With hybrid DFT (HSE06), we obtain for the (010) surface of Ca3Zn2As4 (calcium zinc arsenide) [C2/m] (d_slab = 6.2 Å) a valence band maximum below the vacuum level of 3.49 eV. With r2SCAN+D3(BJ), we obtain for a sheet of CdI2-type VBr2 [P-3m1] (2 layers) (remark: not the ground state) a valence band maximum below the vacuum level of 5.22 eV.